Hf3ZrCN3 (Pm-3m) / DFT-r2SCAN / atomic volume: 11.9 Å^3/atom